DFT results

At the DFT (PBEsol) level, the (11-20) surface of MgAl2Si2 (P-3m1) (6.1 Å film) shows a mean distance to the nearest neighbour of 2.546 Å, a distance between the film's outermost nuclei of 4.544 Å and a shortest distance between two atoms of 2.480 Å.
In the lab, bulk GaP (zincblende, F-43m) shows a smallest direct gap of 2.78 eV (300 K). According to r2SCAN meta-GGA, a GaP(110) slab (film 9.6 angstroms in thickness) has a calculated smallest direct gap of 1.930 eV.
At the PET-OMat-S (machine-learned potential) level, Pb2Si3Ge (P-6m2) shows an elastic constant C44 of 13.09 GPa, a highest zone-centre vibration of the computed cell of 410.8 cm⁻¹ and an energy of mixing from PbGe2 and PbSi2 in the P-6m2 structure of 14.09 meV/atom.
According to PBE+D3(BJ), a two-dimensional crystal of Sb4SSe2Te3 (Cm) (2 ML) (remark: doubtful) has an ionization energy of 4.40 eV.
At the DFT (PBEsol) level, Si on the B site (Si_B) in a sheet of BN (1 of 16 replaced) shows a calculated widest gap near the Fermi level of 1.531 eV and a calculated gap between filled and empty levels of 1.531 eV.
Experiment gives bulk CaO (Fm-3m) a band gap of 6.9 eV (direct, optical). According to PBE0@PBE, a CaO(110) slab (film 10.2 angstroms in thickness) has a calculated band gap of 4.34 eV.
According to PBE+D3(BJ), an Ag3Sb(100) slab (Pmmn) (film 9.6 angstroms in thickness) (remark: doubtful: it includes the strain energy of another functional's geometry) has a surface energy of 0.97 J/m2.
At the r²SCAN+D3(BJ)-ATM level, a sheet of 1T-TiSe2 (P-3m1) (5 layers) shows a density of states within about 0.2 eV of the Fermi level of 0.188 states/eV per atom.
At the PET-OMat-S (machine-learned potential) level, a CdSnTe3(11-20) slab (R3m) (film 4.4 angstroms in thickness) shows a surface energy of 0.00 J/m2.
At the PET-OMat-S (machine-learned potential) level, Fe2Ni2Tl2TeS3 (C2) (remark: not the ground state) shows a bulk modulus of 43 GPa.
At the r2SCAN meta-GGA level, In8O11N (P1) (middle pair) (remark: doubtful: the cells may differ in a second way, such as a distortion that only some of them made, so their differences needn't come from the stated change) shows an interaction energy of the pair (negative for attraction) of 0.200 eV.
According to rev-vdW-DF2, an InBP2(11-20) slab (R3m) (film 3.7 angstroms in thickness) has an electron affinity of 4.35 eV.
At the r2SCAN meta-GGA level, an alpha-Sn(111) slab (Fd-3m) (3.8-Å-thick slab passivated with hydrogen) shows a distance between the film's outermost nuclei other than H of 0.835 Å and a shortest distance between two atoms other than H of 2.807 Å.
At the LAK level, the neutral H interstitial (H_i) in WN (P63/mmc) (supercell of 36 atoms) shows a density of states within about 0.4 eV of the Fermi level of 0.382 states/eV per atom.
According to DFT (PBE), Sn substituting for Bi in a sheet of LaBiO2I2 (1 in 4) has a substitution energy of 0.75 eV.
At the DFT-LDA level, a neutral Be vacancy defect (Vac_Be) (site 1 of 5) in Be5CdO6 (Cm) (36 atoms per supercell, pure elements as reference) shows a formation energy of 8.67 eV.
According to r2SCAN meta-GGA, a neutral P-on-Co antisite (P_Co) in CaCo2P2 (I4/mmm) (supercell of 25 atoms) has a mean outward shift of the defect site's first shell of neighbours of 0.176 Å and a largest shift of a host atom of 0.176 Å.
As measured, Lu2O3 (Ia-3) has an electron affinity of 2 eV. At the DFT-LDA level, the (0001) surface of A-type Lu2O3 (P-3m1) (11.4 Å film) shows an electron affinity of 3.25 eV.
According to r2SCAN meta-GGA, IrCuAl2 (Cmme) has a volume of 13.3 Å³/atom.
At the r2SCAN meta-GGA level, Cu3TaSe3S (R3m) shows a highest zone-centre vibration of the computed cell of 404.4 cm⁻¹ and an energy of mixing from Cu3TaSe4 and Cu3TaS4 in the P-43m structure of -2.372 meV/atom.
According to GFN1-xTB (tight binding), Ga5AlP6 (Pm) has a volume of 22.3 Å³/atom.
At the DFT-LDA level, a MnNiAl(11-20) slab (P63/mmc) (film 8.3 angstroms in thickness) shows a work function of 4.76 eV.
According to SevenNet-0 (machine-learned potential), L12 LaPd3 (Pm-3m) has a formation energy of -0.79 eV/atom.
At the DFT (PBEsol) level, a neutral B vacancy defect (Vac_B) (site 1 of 5) in Lu2AlGaB8 (Amm2) (24 atoms per supercell, pure elements as reference) shows a formation energy of 2.35 eV.